Calculations on calcium lanthanum nitride (Ca<sub>3</sub>La<sub>2</sub>N<sub>4</sub>) (C2/m) with r²SCAN yield a magnetic moment of 0.0 μB per atom.